According to LDA, rhombohedral LuLaO2 in R-3m (remark: doubtful) has a Fermi velocity averaged over the Fermi surface of 4.362 10⁵ m/s.
At the vdW-DF-cx level, tetragonal Ta2NbIn in P4/mmm (remark: doubtful) shows a Fermi velocity averaged over the Fermi surface of 3.396 10⁵ m/s.
According to GGA-PBEsol, orthorhombic Cu2PtNi in Pmmm has a Fermi velocity averaged over the Fermi surface of 2.533 10⁵ m/s, a Voigt–Reuss–Hill shear modulus of 64.98 GPa, an E_VRH of 176.6 GPa, a Hill-averaged Poisson ratio of 0.359, a polycrystalline longitudinal elastic wave velocity vl of 4.758 km s⁻¹ and a transverse wave speed cT in a polycrystalline solid of 2.233 km s⁻¹.
According to AM05, La3Ge in Pm-3m (on the lattice of La3Sn) (remark: doubtful) has a Fermi velocity averaged over the Fermi surface of 3.344 10⁵ m/s.
According to HSE, tetragonal ZrAuGe2 in P4/mmm (remark: doubtful) has a Fermi velocity averaged over the Fermi surface of 7.111 10⁵ m/s.
According to N12, hexagonal BaIrTe in P-6m2 (remark: doubtful) has a Fermi velocity averaged over the Fermi surface of 3.553 10⁵ m/s.
According to r²SCAN+D3(BJ)-ATM, tetragonal MgWPt2 in P4/mmm (remark: doubtful) has a Fermi velocity averaged over the Fermi surface of 5.698 10⁵ m/s.
At the LDA level, trigonal ZrHfMo in P3m1 (remark: doubtful) shows a Fermi velocity averaged over the Fermi surface of 3.261 10⁵ m/s.